Simulation summary

r²SCAN+rVV10 predicts that a vanadium-on-bismuth substitution in BiSbTe3 (P2/m, #10) (ordered phase of the alloy) has a Bader charge of the V atom (defect charge 0) of 1.17 e and a Bader charge of the V atom (defect charge -1) of 1.07 e. r²SCAN+rVV10 predicts that vanadium (V, which isn't a vacancy) on Sb's site in stibnite Sb2S3 (Pnma) (on the 4c site with 5 S neighbours at a mean 2.70 Å) has a Bader charge of the V atom (defect charge +2) of 1.63 e, a Bader charge of the V atom (defect charge +1) of 1.57 e, a Bader charge of the V atom (defect charge 0) of 1.51 e, a Bader charge of the V atom (defect charge -1) of 1.31 e, a Bader charge of the V atom (defect charge -3) of 1.32 e and a Bader charge of the V atom (defect charge -4) of 1.50 e. r²SCAN+rVV10 predicts that a vanadium-on-bismuth substitution in paraguanajuatite (Bi2Se3) has a Bader charge of the V atom (defect charge +1) of 1.47 e, a Bader charge of the V atom (defect charge 0) of 1.42 e and a Bader charge of the V atom (defect charge -1) of 1.22 e.